Simulation summary

According to DFT (r2SCAN), Cd_Au in tetragonal Sr2AuGa4Ge3 [P-4m2] (1/4 substitution) has a lattice constant a of 4.646 angstrom, a c-axis length of 10.13 angstrom, an average nearest-neighbor distance at the 4-coordinate dopant site of 2.732 angstrom and an atomic volume change ΔΩ/Ω_0 of 0.648 %.

At the hybrid DFT (HSE06) level, cubic Ba2MgSeO6 [Fm-3m] shows a lattice constant a of 7.943 angstrom, a D_calc of 6.281 g/cc, a mean nearest-neighbour distance of 2.048 angstrom and a closest atom–atom distance of 1.814 angstrom.